Computed values

Within WC, beta1-NiZn (P4/mmm) is found to have a N(E) within ~0.4 eV of EF of 0.359 states/eV per atom. Within PW91, a neutral missing O atom (VO) (site 3 of 3) in WTi3O8 (Cmmm) (24-site supercell) (remark: doubtful) is found to have a N(E) within ~0.4 eV of EF of 0.430 states/eV per atom. Ge2SiC (R3m) was studied in GFN1-xTB (tight binding), where its N(E) within ~0.4 eV of EF equals 0.135 states/eV per atom. Within GGA-PBEsol, C substituting for N (CN) (site 2 of 6) in ordered Hf0.5Zr0.5N (Pm) (with 8.33% carbon) is found to have a N(E) within ~0.4 eV of EF of 0.295 states/eV per atom.